DFT results

ferroelectric orthorhombic HfO₂, nitrogen atom occupying an oxygen lattice site, on the O site with 3 Hf neighbours at a mean 2.10 Å, net spin 1 μB at charge 0 and 0 μB at charge -1, in a metastable form at charge -1 by r2SCAN (remark: from an extrapolated curve; such barriers missed their lab check, and real ones can be far lower) → ΔE_b for hole capture, q = -1 (classical, from potential energy curves along the configuration coordinate) 0.06 eV
a-GaZnO (Ga:Zn = 1:2), O atom (bonded to 2 Ga and 1 Zn; 3.61 Å from the defect) (the higher in coupling of 2 such) at an O vacancy (charge +2; the missing O was bonded to 4 Zn; nearest metals Zn at 2.2 Å, Zn at 2.6 Å, Zn at 2.8 Å, Ga at 3.1 Å and Zn at 3.3 Å) by r2SCAN (remark: such values missed their lab check; a learned potential made the glass; includes a lasting rearrangement of the glass) → NQCC C_Q for ¹⁷O 5.70 MHz, quadrupolar asymmetry parameter η_Q 0.76
beta-Si₃N₄ (0001) (clean surface), C atom (bonded to 3 H and C) of intact adsorbed Pt(MeCp)Me3, coverage 0.67 per nm² by HSE06 ΔSCF on r2SCAN+rVV10 geometries (remark: not checked against measurements; the surface is metastable, as it has a lower form; partly dissociated, with a bond stretched by over 18%; at best metastable, as a reacted form is lower) → core-level C 1s binding-energy shift (relative to C bonded to 3 H and C in gaseous Pt(MeCp)Me3) 0.36 eV
a-InZnO (In:Zn = 1:2), O atom (bonded to 2 In and 2 Zn; 2.58 Å from the defect) at interstitial H (charge -1; as H on metal; nearest metals Zn at 1.7 Å, Zn at 2.0 Å, In at 2.0 Å, In at 2.8 Å and Zn at 3.3 Å) by r2SCAN (remark: not checked against measurements; a learned potential made the glass; it may ionize in a larger cell; usually not the lowest form at this charge; without the cell's charged background, about 0.2 eV higher per unit of positive charge; with the core hole its sign may differ) → initial-state O 1s core-level binding energy shift relative to the O average in the defect-free film -0.33 eV, ΔE_B(O 1s, initial state) with respect to the same site in the defect-free cell -0.25 eV
In₂O₃ in the amorphous phase, O atom (bonded to 4 In at 2.16 to 2.23 Å) (the lower in coupling of 2 such), defect-free, quenched sample 7 by r2SCAN with semicore states (remark: such values missed their lab check; a learned potential made the glass) → NQCC C_Q for ¹⁷O 1.69 MHz
Ca-substituted polar orthorhombic Hf₀.₂₅Zr₀.₇₅O₂ with Ca on 6.25% of cation sites and 3.12% of the O sites vacant to compensate it, stress-free, one quasi-random Zr23Hf7Ca2O62 cell, lowest unconstrained path found for polarization reversal in 32 formula units by r2SCAN+rVV10 (remark: not checked against measurements) → polarisation switching barrier 26.7 meV per formula unit
bare (111)B face of InAs reconstructed with 2×2 periodicity, reaction Al(CH3)3(g) → Al(CH3)2* + CH3* (dissociative adsorption) at two atoms of one trimer (bare As and bare As), 1.92 nm² cell by HSE06-D3(BJ)//r2SCAN+rVV10 (remark: r2SCAN+rVV10 missed its lab check on barriers) → E_a from the adsorbed state 1.42 eV, transition-state energy relative to the separated reactants 0.52 eV, ΔE‡_overall, largest rise from any state to a subsequent one 1.42 eV
Cl grain-boundary diffusion in the (11-22)[1-100] symmetric tilt GB of HCP Ru by PBEsol (remark: the same calculation in r2SCAN missed its lab check) → substitutional Cl energy relative to the most stable Cl site there 0.00 eV, energy of the Cl_Ru–V_Ru pair relative to the most stable Cl state there 1.32 eV, ΔE_int for Cl (interstitial or interstitialcy, relative to the most stable Cl state there) 1.41 eV